Crystal  Symmetry  Method  Absolute value of the nuclear quadrupole coupling constant of magnesium [MHz]  Highest-frequency Mg NQR line [MHz]
Sr2MgAu3As4  P-4m2  DFT (r2SCAN)  1.68  0.505